{"formula": "bare Si(100), with buckled dimers (p(2×2)) versus methylated amorphous SiO2 (a model of SiOCH), with 2.8 Si-CH3 and 1.4 OH per nm²", "case": "initial uptake of PCl3 with no inhibitor, precursor at 10 Pa", "xc": "transition-state theory on optB88-vdW//r2SCAN+rVV10 (no better than guessing on published processes)", "remark": "r2SCAN+rVV10 missed its lab check on sticking probabilities; first steps on ideal surfaces, not a film's selectivity; one patch of a glass that a learned potential made; the slab may have a lower form; this approach missed its lab check on selectivity; uptake on bare Si may be too high", "log₁₀ of the uptake rate on bare Si relative to that on SiOCH (T = 400 °C)": 10.3, "log₁₀ of the uptake rate on bare Si relative to that on SiOCH (T = 500 °C)": 9.5, "log₁₀ of the uptake rate on bare Si relative to that on SiOCH (T = 600 °C)": 8.8}